Simulation summary

- Mg₈SeSTe₆ in Pm, -2% strain applied along the [010] axis: r2SCAN meta-GGA (remark: without LO-TO splitting) highest optical phonon frequency at Γ 316 1/cm
- RuGe₂ in C2/m, -0.5% strain applied along the [100] axis: r2SCAN meta-GGA (remark: without LO-TO splitting) highest optical phonon frequency at Γ 333 1/cm
- InAl5As3Bi3 in P3m1: SevenNet-l3i5 (machine-learned potential) (remark: without LO-TO splitting) highest optical phonon frequency at Γ 300 1/cm
- Ag₅Ti in P4/mmm: EAM (force field) (remark: without LO-TO splitting) highest optical phonon frequency at Γ 223 1/cm